First-principles data

monoclinic BiAs$_{3}$Se$_{6}$ (space group #11), P$_{Se}$ (site 2 of 6), on 1 of 24 sublattice sites by LDA (remark: doubtful: it includes the strain energy of another functional's geometry) → substitution energy 1.26 eV
trigonal strontium indium oxide (Sr$_{9}$In$_{3}$O$_{2}$) (space group #147), Ga$_{In}$ (site 1 of 2), on 1 of 9 sublattice sites by HSE06 → substitution energy 0.50 eV
hexagonal Mg$_{2}$Co$_{3}$Ga intermetallic (space group #194), (10$\bar{1}$0) surface, 8.4 Å thick film by PBEsol+DMFT → largest screened d-shell local moment in the paramagnetic phase 0.843 Bohr magnetons, instantaneous d-shell moment (maximum over sites) 1.510 Bohr magnetons, ratio of the quasiparticle effective mass to the band mass 2.376
trigonal lithium titanium nitride (Li$_{2}$TiN$_{2}$) (space group #164), neutral O$_{i}$, 45-atom simulation cell, with respect to the elemental phases by SevenNet-0 (machine-learned potential) → defect formation energy -0.38 eV
monoclinic zirconium tin selenide (ZrSnSe$_{4}$) (space group #11), Bi$_{Sn}$, on 1 of 6 sublattice sites by r2SCAN+D3(BJ) → lattice parameter a 9.049 Å, b-axis length 3.820 Å, c-axis lattice parameter 9.126 Å, average distance from the dopant site to its 6 nearest neighbors 2.858 Å, ΔV$_{atom}$/V$_{atom}$ 0.246 %
tetragonal YCuBi2 (space group P4/nmm) by PET-MAD-S 1.6 (machine-learned potential) → cell volume per atom 24.7 Å3/atom
Mg4In3 (space group Immm), (001) surface, 11.1 Å film by MGGAC (remark: doubtful) → D(E) averaged from about 0.2 eV below to about 0.2 eV above E$_{F}$ 0.460 states/eV per atom
MgTiCu4 (space group P4/mmm), neutral Cu vacancy (14-fold site), 24-atom cell by LAK (remark: doubtful) → M$_{tot}$ per cell 3.406 Bohr magnetons